First-principles data

According to r2SCAN+rVV10, BiAuCl6 (space group P-1) has a shear modulus of 9 GPa and a Young's modulus of 24 GPa.
According to DFT-r2SCAN, Y3Sc2Ga3O12 garnet has a shear modulus of 82 GPa and a Young's modulus of 210 GPa. Measurements on Y3Sc2Ga3O12 (garnet, Ia-3d) find a Young's modulus of 218 GPa (single crystal, Nd,Cr-doped laser crystal).